1. Pt2CuZn in I4/mmm, (101) surface, ending in half a plane of Pt over Zn and, on the other side, ending in half a plane of Pt over Cu: r²SCAN γ_avg 2.03 J m-2, mean tensile surface stress averaged over in-plane directions 1.8 N/m
2. tetragonal Pt2BaP in I4_1/amd, (101) surface, terminated by a half-occupied layer of Pt over Ba: r2SCAN+rVV10 work function 2.93 eV
3. rhombohedral Bi6GeTe10 in R-3m, vacancy on the Te sublattice (V_Te), multiplicity 6, Wyckoff letter c, fractional position 0, 0, 0.18: r2SCAN+rVV10 with HSE06 band edges (remark: further charges may be stable) 300 K emission peak width (FWHM) for capture of a CBM electron by the +2 charge state 0.22 eV
4. orthorhombic ZnMgSe2 in Pmn2_1, (100) surface, terminated by ZnMgSe2 over ZnMgSe2: r2SCAN+rVV10 isotropic surface stress f (tensile positive) 0.3 N/m
5. rhombohedral Sr6YCrB6O18 in R-3, neutral vacancy on the B sublattice (V_B), B-rich chemical potentials: r2SCAN+U energy of formation 8.78 eV
6. trigonal Bi8Se7 in P-3m1, (0001) surface, terminated by Se over Bi, Se, Bi, Se, Bi, Bi, Se, Bi, Se, Bi, Se, Se, Bi, Se, Bi, Se, Bi, Bi, Se, Bi, Se, Bi, Se, Bi, Bi, Se, Bi, Se, Bi, Se and Se: r2SCAN+rVV10 work function 5.00 eV
7. bixbyite In2O3 in Ia-3, vacancy on the In sublattice (V_In): HSE (remark: v_In(+2) can rearrange into a lower defect; the host may rearrange around v_In(+2); shallow levels aren't counted) maximum stable charge 2 e
8. monoclinic In2Se3 in Cc, substitutional N on the Se site (N_Se), Wyckoff site 4a, x = 0.14, y = 0.27, z = 0.9: HSE (remark: further charges may be stable) acceptor ionization energy (0/-1) 0.41 eV, (0/-1) charge transition level below the CBM 1.07 eV